Calculated properties

We ran GGA-PBEsol on the Al2PSb (11-20) surface (R3m) (film thickness 8.2 Å) and found that its average distance from each atom to its closest neighbor is 2.427 Å, its vertical distance between the film's topmost and bottommost nuclei is 7.292 Å and its minimum nearest-neighbour distance is 2.337 Å.

When a two-dimensional structure of BiSbSe3 (R3m) (layer count 2) is calculated with PBE+D3(BJ), the average distance from each atom to its closest neighbor is 2.862 Å, the thickness between the outermost atoms is 16.43 Å and the average layer-to-layer distance is 9.476 Å.

We ran GGA-PBE on a sheet of Ti2Sn2TeS3Se4 and found that its average distance from each atom to its closest neighbor is 2.546 Å, its thickness between the outermost atoms is 3.443 Å, its unit-cell edge length a is 7.257 Å, its b lattice parameter is 13.22 Å, its average bond length from S to its 2 closest atoms is 2.444 Å and its average bond length from Te to its 2 closest atoms is 2.877 Å.

We ran PBE+D3(BJ) on a two-dimensional structure of 1T-SnSSe (layer count 3) and found that its average distance from each atom to its closest neighbor is 2.642 Å, its thickness between the outermost atoms is 14.97 Å and its average layer-to-layer distance is 5.946 Å.

When the (10-10) surface of wurtzite AlN (P63mc) (8.1 Å film) is calculated with GGA-PBE, the average distance from each atom to its closest neighbor is 1.836 Å, the vertical distance between the film's topmost and bottommost nuclei is 6.254 Å and the minimum nearest-neighbour distance is 1.780 Å.

We ran GGA-PBEsol on the (11-20) surface of InAlO3 (R3c) (10.3 Å film) and found that its average distance from each atom to its closest neighbor is 1.917 Å, its vertical distance between the film's topmost and bottommost nuclei is 9.546 Å and its minimum nearest-neighbour distance is 1.814 Å.

When the CoAgAl (100) surface (I4mm) (film thickness 5.8 Å) is calculated with GGA-PBE, the average distance from each atom to its closest neighbor is 2.470 Å, the vertical distance between the film's topmost and bottommost nuclei is 4.449 Å and the minimum nearest-neighbour distance is 2.335 Å.

When the (010) surface of Ba2Ge (Pnma) (8.2 Å film) is calculated with GGA-PBE, the average distance from each atom to its closest neighbor is 3.241 Å, the vertical distance between the film's topmost and bottommost nuclei is 7.349 Å and the minimum nearest-neighbour distance is 3.165 Å.

We ran GGA-PBE on the L12 ZrIr3 (111) surface (Pm-3m) (film thickness 13.8 Å) and found that its average distance from each atom to its closest neighbor is 2.767 Å, its vertical distance between the film's topmost and bottommost nuclei is 11.46 Å and its minimum nearest-neighbour distance is 2.746 Å.

We ran GGA-PBEsol on the (11-20) surface of MnFeTe2 (P-3m1) (6.1 Å film) and found that its average distance from each atom to its closest neighbor is 2.521 Å, its vertical distance between the film's topmost and bottommost nuclei is 4.135 Å and its minimum nearest-neighbour distance is 2.441 Å.

We ran GGA-PBEsol on a sheet of Zn6P3I2Cl and found that its average distance from each atom to its closest neighbor is 2.368 Å, its thickness between the outermost atoms is 3.774 Å, its unit-cell edge length a is 6.899 Å, its average bond length from I to its 3 closest atoms is 2.767 Å and its average bond length from Cl to its 3 closest atoms is 2.486 Å.

When the ZrTiO4 (100) surface (C2/m) (film thickness 18.2 Å) is calculated with GGA-PBEsol, the average distance from each atom to its closest neighbor is 1.908 Å, the vertical distance between the film's topmost and bottommost nuclei is 16.65 Å and the minimum nearest-neighbour distance is 1.801 Å.

We ran r²SCAN on the PdAl2 (311) surface (Fm-3m) (film thickness 8.9 Å) and found that its average distance from each atom to its closest neighbor is 2.497 Å, its vertical distance between the film's topmost and bottommost nuclei is 7.675 Å and its minimum nearest-neighbour distance is 2.453 Å.

When the PdAuCu2Sn2 (100) surface (I4mm) (film thickness 6.0 Å) is calculated with GGA-PBE, the average distance from each atom to its closest neighbor is 2.668 Å, the vertical distance between the film's topmost and bottommost nuclei is 4.089 Å and the minimum nearest-neighbour distance is 2.586 Å.

We ran r2SCAN+D3(BJ) on a two-dimensional structure of Hf2TiSe6 (C2/m) (number of layers: 1) and found that its average distance from each atom to its closest neighbor is 2.608 Å, its thickness between the outermost atoms is 3.156 Å, its unit-cell edge length a is 3.692 Å and its b lattice parameter is 19.16 Å.

We ran GGA-PBE on the (100) surface of MgZnO2 (Pmn21) (5.0 Å film) and found that its average distance from each atom to its closest neighbor is 1.922 Å, its vertical distance between the film's topmost and bottommost nuclei is 3.314 Å and its minimum nearest-neighbour distance is 1.892 Å.